compound, space group, functional, energy spacing of the two uppermost valence bands [eV]
orthorhombic La₃Hf₂O₄N₃, Imm2, DFT (r2SCAN), 0.20
trigonal KLuCr₂O₈, P3̄m1, DFT (r2SCAN), 0.04